Relaxed structures from a DFT study of interstitial O in amorphous Ga-Zn oxide (Ga:Zn = 1:1)

They can include metastable forms and reference structures, such as a clean host or a free molecule. Learned potentials proposed many of the starting structures, and made any amorphous part.

A periodic cell (Ga36O91Zn36, charge -2), relaxed in r2SCAN:
163
Lattice="12.6413 0 0 0 12.6413 0 0 0 12.6413" pbc="T T T"
O 11.106 1.424 0.114
O 7.913 12.296 0.186
Zn 3.086 6.692 0.342
O 5.583 10.268 0.253
Ga 10.525 3.149 0.455
O 3.948 2.921 0.589
O 1.149 7.081 0.648
Zn 8.718 7.837 0.591
O 11.402 4.788 0.767
Ga 3.857 9.996 0.92
O 8.802 5.829 1.018
O 6.415 4.541 1.14
O 4.039 8.192 1.212
O 10.877 11.234 1.205
Zn 12.095 0.422 1.428
Zn 2.631 0.986 1.441
Ga 2.65 4.008 1.387
O 10.648 7.817 1.384
Ga 11.511 9.464 1.403
Zn 7.959 1.112 1.496
Ga 5.514 2.983 1.549
Zn 7.196 11.015 1.507
O 9.065 2.813 1.616
O 1.155 12.346 1.601
Zn 6.179 8.44 1.666
O 8.058 9.198 1.788
O 3.349 5.586 1.933
Ga 8.03 4.502 2.133
O 0.572 9.352 2.154
O 1.82 2.643 2.287
Ga 10.639 6.101 2.259
O 3.257 10.683 2.544
O 6.596 1.918 2.607
Zn 1.023 7.48 2.726
Ga 1.418 10.909 2.671
O 8.458 12.163 2.747
O 12.393 6.029 2.99
Zn 4.02 7.173 2.956
O 5.919 10.959 3.021
Ga 10.195 11.723 3.014
O 3.635 0.785 3.138
O 11.276 0.531 3.21
O 9.678 4.777 3.197
O 4.404 3.42 3.442
O 5.784 7.736 3.379
Zn 10.062 2.849 3.501
Zn 9.097 8.895 3.454
O 10.731 10.022 3.488
Ga 4.445 11.845 3.553
O 7.119 4.757 3.743
O 11.926 3.045 3.828
Ga 2.841 2.446 3.852
O 9.838 7.186 4.037
Ga 0.061 4.617 4.149
O 2.454 7.289 4.105
Zn 7.455 11.377 4.31
Ga 6.971 1.757 4.391
O 1.862 4.238 4.543
O 0.882 11.217 4.452
Zn 12.448 1.368 4.565
O 8.817 1.868 4.579
Ga 5.564 4.292 4.59
Zn 8.593 5.567 4.769
Ga 6.517 8.323 4.927
O 7.884 9.547 4.866
O 6.308 0.158 5.019
Ga 2.841 5.713 4.995
Zn 11.971 10.061 5.003
O 1.891 1.45 5.232
O 12.6 8.22 5.211
Ga 11.116 7.153 5.328
O 3.765 11.598 5.37
O 9.204 11.766 5.437
O 4.635 5.626 5.474
Ga 1.992 12.2 5.546
O 6.24 2.907 5.641
O 11.819 5.445 5.607
O 7.397 6.888 5.766
Ga 9.612 0.862 5.918
O 11.428 0.949 6.147
O 9.031 4.392 6.279
O 5.343 8.558 6.344
Zn 1.495 8.153 6.389
Zn 5.216 0.08 6.492
Zn 4.165 9.99 6.591
O 2.101 6.178 6.685
O 10.896 9.775 6.703
Ga 9.173 10.53 6.794
Zn 7.724 3.111 6.944
Zn 5.545 6.697 7.035
O 10.12 6.932 7.036
Zn 0.252 5.809 7.15
Zn 2.509 1.975 7.193
O 2.385 9.632 7.191
Ga 8.339 7.461 7.265
O 1.321 12.321 7.255
O 8.732 1.504 7.395
O 3.569 3.605 7.352
Ga 10.228 5.037 7.454
O 8.104 9.233 7.692
O 4.223 1.014 7.836
Zn 12.313 1.039 7.802
O 5.278 11.129 7.906
Ga 3.056 5.189 7.973
O 0.21 7.583 8.048
O 11.887 4.537 8.172
Ga 11.663 9.01 8.2
O 9.117 11.559 8.342
O 1.06 2.211 8.405
O 7.147 6.606 8.393
Ga 1.655 10.87 8.357
O 6.658 3.554 8.535
Zn 4.9 2.827 8.593
O 4.273 6.4 8.551
Zn 6.442 9.72 8.659
Ga 9.261 0.64 8.971
O 9.345 4.718 9.089
O 0.124 10.242 9.086
Ga 4.413 12.274 9.11
Ga 7.492 5.017 9.198
O 10.946 1.422 9.266
Ga 0.505 3.683 9.286
O 1.84 5.014 9.424
O 10.494 8.767 9.596
Zn 0.982 6.896 9.704
O 2.817 11.528 9.678
Zn 9.197 10.262 9.832
Zn 10.442 3.314 9.887
O 5.255 8.721 10.022
Ga 4.041 7.359 10.121
O 8.182 1.173 10.339
O 4.084 2.889 10.373
O 5.332 0.262 10.518
O 7.33 10.329 10.488
O 2.338 7.883 10.588
O 12.232 3.263 10.793
Zn 12.008 10.849 10.806
O 10.26 11.578 10.788
Zn 12.093 1.291 10.972
O 12.232 6.435 11
Zn 3.132 4.361 11.059
O 7.283 4.936 11.054
Ga 11.044 7.853 11.121
Zn 7.092 12.332 11.068
O 0.51 12.367 11.216
Zn 7.586 2.738 11.31
O 4.239 6.032 11.482
O 9.399 7.153 11.467
Ga 6.242 9.197 11.507
Ga 2.244 11.893 11.476
O 9.466 3.639 11.631
Ga 4.605 1.664 11.668
Ga 8.937 5.423 11.832
O 12.008 9.217 12.05
Zn 1.327 8.705 12.149
O 3.27 0.502 12.316
O 1.741 4.507 12.438
Zn 5.992 5.789 12.355
O 2.47 10.277 12.367
O 6.253 2.037 12.515
O 6.698 7.678 12.499
Zn 9.792 12.152 12.484
Ga 0.226 5.579 12.556

A periodic cell (Ga36O91Zn36, charge -2), relaxed in HSE06:
163
Lattice="12.6413 0 0 0 12.6413 0 0 0 12.6413" pbc="T T T"
O 11.123 1.441 0.129
O 7.918 12.323 0.211
Zn 3.096 6.667 0.341
O 5.58 10.253 0.259
Ga 10.531 3.158 0.463
O 3.959 2.892 0.598
Zn 8.72 7.836 0.588
O 1.161 7.07 0.656
O 11.414 4.786 0.779
Ga 3.851 9.986 0.913
O 8.807 5.832 1.016
O 6.441 4.528 1.101
O 4.032 8.187 1.194
O 10.887 11.216 1.215
Zn 12.111 0.43 1.438
Zn 2.637 0.977 1.44
Ga 5.578 2.946 1.442
Ga 2.685 3.99 1.405
O 10.645 7.825 1.389
Ga 11.527 9.454 1.384
Zn 7.201 11.021 1.514
Zn 8.027 1.102 1.572
O 9.077 2.828 1.626
O 1.163 12.331 1.593
Zn 6.181 8.455 1.656
O 8.062 9.206 1.771
O 3.392 5.566 1.92
Ga 8.024 4.516 2.131
O 0.568 9.35 2.159
O 1.827 2.637 2.29
Ga 10.628 6.122 2.277
O 3.256 10.668 2.536
O 6.594 1.922 2.59
Zn 1.025 7.47 2.719
Ga 1.421 10.903 2.67
O 8.49 12.149 2.763
Zn 4.026 7.167 2.94
O 12.371 6.04 3.01
O 5.92 10.981 3.016
Ga 10.224 11.707 3.013
O 3.62 0.762 3.143
O 11.304 0.504 3.216
O 9.652 4.801 3.199
O 5.785 7.736 3.359
Zn 10.038 2.894 3.536
O 4.362 3.408 3.496
Zn 9.095 8.907 3.45
O 10.732 10.022 3.517
Ga 4.434 11.83 3.548
O 7.09 4.764 3.724
O 11.904 3.056 3.834
Ga 2.835 2.421 3.856
O 9.839 7.194 4.032
O 2.458 7.266 4.079
Ga 0.042 4.623 4.158
Zn 7.454 11.383 4.321
Ga 6.948 1.769 4.383
O 0.898 11.204 4.451
Zn 12.429 1.383 4.575
O 8.8 1.858 4.567
O 1.827 4.248 4.552
Ga 5.542 4.292 4.583
Zn 8.558 5.574 4.769
O 7.859 9.542 4.833
Ga 6.504 8.326 4.906
O 6.308 0.173 5.017
Ga 2.827 5.705 4.988
Zn 11.98 10.054 5.017
O 1.888 1.44 5.235
Ga 11.106 7.151 5.325
O 12.589 8.214 5.252
O 3.763 11.592 5.368
O 4.618 5.626 5.472
O 9.175 11.763 5.479
Ga 1.991 12.195 5.545
O 6.249 2.925 5.632
O 11.794 5.444 5.617
O 7.388 6.902 5.758
Ga 9.589 0.862 5.913
O 11.4 0.96 6.147
O 9.026 4.395 6.27
O 5.326 8.555 6.31
Zn 1.485 8.146 6.428
Zn 5.214 0.062 6.487
Zn 4.159 9.984 6.594
O 2.089 6.175 6.682
O 10.91 9.797 6.737
Ga 9.196 10.548 6.839
Zn 7.719 3.118 6.945
Zn 5.531 6.711 7.02
O 10.102 6.936 7.025
Zn 0.239 5.812 7.149
Zn 2.516 1.986 7.184
O 2.384 9.63 7.203
O 1.307 12.303 7.246
Ga 8.327 7.477 7.251
O 8.719 1.504 7.39
O 3.571 3.615 7.362
Ga 10.223 5.044 7.436
O 8.101 9.247 7.681
O 4.225 1.013 7.83
Zn 12.299 1.036 7.795
O 5.274 11.127 7.907
Ga 3.053 5.2 7.963
O 0.202 7.575 8.069
O 11.876 4.536 8.17
Ga 11.669 9.009 8.219
O 1.048 2.217 8.368
O 7.146 6.609 8.376
Ga 1.653 10.87 8.358
O 9.121 11.569 8.379
O 6.662 3.565 8.545
O 4.259 6.415 8.541
Zn 4.901 2.834 8.591
Zn 6.457 9.746 8.681
Ga 9.252 0.661 8.964
O 9.347 4.717 9.069
O 0.138 10.23 9.098
Ga 4.407 12.276 9.099
Ga 7.504 5.031 9.184
O 10.937 1.426 9.268
Ga 0.507 3.677 9.262
O 1.837 5.007 9.408
O 10.504 8.77 9.613
Zn 0.987 6.878 9.717
O 2.815 11.534 9.669
Zn 10.462 3.337 9.885
Zn 9.205 10.271 9.864
O 5.26 8.717 10.03
Ga 4.046 7.36 10.117
O 8.177 1.175 10.332
O 4.063 2.883 10.364
O 5.323 0.25 10.509
O 7.331 10.332 10.505
O 2.346 7.868 10.593
O 12.253 3.26 10.774
Zn 12.023 10.845 10.814
O 10.276 11.559 10.826
Zn 12.085 1.292 10.979
O 7.306 4.945 11.037
O 12.246 6.435 11.024
Zn 3.122 4.362 11.056
Ga 11.055 7.845 11.127
Zn 7.088 12.355 11.092
O 0.517 12.372 11.204
Zn 7.595 2.756 11.275
O 4.247 6.025 11.465
O 9.417 7.146 11.471
Ga 6.24 9.196 11.51
Ga 2.243 11.89 11.469
Ga 4.584 1.651 11.638
O 9.484 3.65 11.634
Ga 8.945 5.424 11.838
Zn 1.341 8.693 12.149
O 12.021 9.204 12.055
O 3.264 0.499 12.304
Zn 6.007 5.798 12.33
O 2.476 10.277 12.356
O 6.242 2.04 12.451
O 1.759 4.507 12.46
O 6.705 7.68 12.492
Zn 9.789 12.131 12.507
Ga 0.238 5.569 12.574
